DFT results

Q: What does HSEsol give for Zr8Au (001) (I4/mmm) (8.4 Å film)?
A: The average DOS within approximately ±0.2 eV of the Fermi level is 0.628 states/eV per atom.

Task: estimate the r2SCAN result for Ni substituting for W in WO3 (Pm-3m) (1 in 8).
Answer: lattice parameter along the a axis 3.782 Å, ⟨d_NN⟩ (dopant site, 6-fold coordination) 1.896 Å and volumetric strain based on volume per atom -1.116 %

Q: What does r2SCAN give for the Pd_Ta defect in TaCo2 (Fd-3m) (1 in 8) (remark: doubtful: it includes the strain energy of another functional's geometry)?
A: The substitution energy is -0.44 eV.

Task: estimate the HSE06 result for the As_O defect (3-fold site) in cotunnite hafnium dioxide (1 in 16).
Answer: lattice parameter along the a axis 5.714 Å, lattice constant b 3.354 Å, length of lattice vector c 6.596 Å, ⟨d_NN⟩ (dopant site, 3-fold coordination) 2.542 Å and volumetric strain based on volume per atom 6.458 %

Q: What does r²SCAN-L give for the neutral O_i defect in Ti3SiN2 (P63/mmc) (48-atom cell)?
A: The average DOS within approximately ±0.4 eV of the Fermi level is 0.402 states/eV per atom.

Task: estimate the HISS result for a neutral Al vacancy (site 1 of 3) in InAl3P4 (R3m) (32-atom cell) (remark: doubtful: the moment doesn't fit the electron count, so bands are partly filled on this k-mesh).
Answer: calculated widest band gap in the vicinity of the Fermi level 0.769 eV, calculated HOMO-LUMO energy gap ΔE_HL 0.000 eV, total magnetization of the cell 2 Bohr magnetons and maximum local spin moment 0.440 Bohr magnetons

Task: estimate the HSE06 result for La3AlO (Pm-3m).
Answer: calculated energy gap 0.00 eV

Q: What does PBEsol give for AuAg4In (C2/m)?
A: The elastic-constant Debye temperature T_D is 202.3 K.

Q: What does PET-OMat-S (machine-learned potential) give for Zr4Zn2In5 (P2/m)?
A: The ΔH_f is -0.29 eV atom⁻¹.

Task: estimate the mBEEF result for the neutral v_Ti defect in ZrTiTe4 (P2/m) (48-atom cell).
Answer: average DOS within approximately ±0.4 eV of the Fermi level 0.369 states/eV per atom

Q: What does WC give for PdNi (001) (C2/m) (17.3 Å film)?
A: The net magnetization is 0.53 μ_B/atom.

Task: estimate the HSE06 result for RbZnInAs2 (C2/m).
Answer: ΔH_f -0.44 eV atom⁻¹